Formula & Symmetry & System & Functional & Result \\
\hline
L12 ScPd3 & Pm-3m & - & r2SCAN & density ρ 9.64 g/cm³; formation energy with respect to competing phases -56 meV atom⁻¹; cohesive energy of the solid 4.95 eV/atom; DOS(E$_F$) 0.59 per eV per atom \\
orthorhombic Rb$_2$Cu$_2$TiSe$_4$ & P222, #16 & - & r2SCAN & volume per atom 25.7 A^3/atom \\
rhombohedral U$_4$CPS$_2$ & R$\bar{3}$m, #166 & - & HSE06 & magnetization M 0.12 Bohr magnetons per atom \\
rhombohedral TiTaN$_2$ & R$\bar{3}$m, #166 & - & r2SCAN & shear modulus G 165 GPa; Young's modulus (Y) 422 GPa \\
Cs2HgZnF6 & R-3m & - & HSE06 & calculated smallest direct gap 4.39 eV \\
trigonal Tl$_2$SrO$_2$ & P$\bar{3}$m1, #164 & - & HSE06 & calculated smallest direct gap 2.65 eV \\
trigonal RbLu(SO$_4$)$_2$ & P$\bar{3}$m1, #164 & - & r2SCAN & volume per atom 16.8 A^3/atom \\
double perovskite Ba$_2$MnMoO$_6$ & Fm$\bar{3}$m, #225 & start: r²SCAN & DFT (r2SCAN) & r²SCAN bandgap before the G₀W₀ correction 0.97 eV \\